DFT results

Within DFT-HSE06, N on O's site next to W on In's site in InGaZnO4 in P2/m (Ga and Zn ordered in rows, charge +1, spin 1/2, on the In site with 6 O at a mean 2.19 Å and the O site with 1 Ga and 3 In at a mean 2.15 Å, about Cs symmetry, nucleus: O with 1 Ga at 1.96 Å and 3 In at 2.18 to 2.22 Å, 4.09 Å from the atom with the most spin, mean of 2 alike) (remark: sensitive to the k-mesh) is found to have an oxygen-17 hyperfine interaction tensor eigenvalue closest to zero of -6.04 MHz, a ¹⁷O HFC principal value A_ii (second largest in magnitude) of -6.15 MHz, an oxygen-17 hyperfine interaction tensor eigenvalue farthest from zero of -9.67 MHz and a core-polarization contribution to the ¹⁷O isotropic hyperfine coupling constant of 0.84 MHz.
Within rev-vdW-DF2, Sc in place of one Ru atom 2.2 Å below the Ru/Si-terminated CsCl-type RuSi(110) surface is found to have a signed vertical distance of Sc above the clean slab's top atoms of -1.91 Å, an off-centre displacement of the scandium atom of 0.30 Å, a distance from the scandium atom to its nearest ruthenium neighbor of 2.61 Å, a distance from the scandium atom to its nearest silicon neighbor of 2.65 Å, a Bader effective charge of Sc of 1.31 e and a greatest distance moved by a host atom of 0.42 Å.
Within rev-vdW-DF2//r2SCAN+rVV10, ClF₃ adsorbed on chlorinated m-HfO₂(1̄11) (2.3 nm⁻² terminal Cl, 6.9 nm⁻² bridging Cl) (coverage 0.76 per nm², reacted: split into F2Cl2 (with Cl from the surface, on Hf) and F (on Hf), 1 Cl-F bond opened) (remark: not checked against measurements; other products may be lower) is found to have an energy change on reactive adsorption of the gas-phase molecule (negative if exothermic) of -1.39 eV.
Within DFT-r2SCAN, an O atom (bonded to 2 In, 1 Ga and 1 Zn; 3.56 Å from the defect) at interstitial H (charge +1; as a hydroxyl; nearest metals In at 2.5 Å, In at 2.5 Å, In at 2.6 Å, In at 3.1 Å and Ga at 3.3 Å) in amorphous mixed oxide of indium, gallium and zinc in the atomic proportions 3:2:1 (remark: such values missed their lab check; a learned potential made the glass; the sign means little, as η is near 1) is found to have an oxygen-17 quadrupolar coupling C_Q of -2.03 MHz and an EFG asymmetry parameter η of 0.96.